Calculated properties

PET-MAD-S 1.6 (machine-learned potential) gives tetragonal InSc₄Al₂N₇ (I4mm) a lowest optical phonon at the zone centre (negative if imaginary) of -135.6 cm⁻¹.

MACE-MPA-0 (machine-learned potential) predicts that monoclinic TiSiN₂O (Cm) has a lowest optical phonon at the zone centre (negative if imaginary) of 130.8 cm⁻¹.

CHGNet 0.3.0 (machine-learned potential) gives a sheet of ZrTe₂ (+0.5% uniaxial strain along the shortest lattice vector) a lowest optical phonon at the zone centre (negative if imaginary) of 69.26 cm⁻¹.

DFT (PBE) predicts that CsNaTe (P4/nmm) has a lowest optical phonon at the zone centre (negative if imaginary) of 43.63 cm⁻¹, a mean electronic relative permittivity of 4.325, a long-wavelength refractive index (mean over directions) of 2.080 and a birefringence (extraordinary less ordinary index) of -0.039.